First-principles data

Ba2Ag2S3O (Fmmm) by HSE06 (remark: doubtful: the cell and its end members may not have kept one structure) => mixing enthalpy with respect to P4/mmm BaAgO2 and P4/mmm BaAgS2 88.18 meV/atom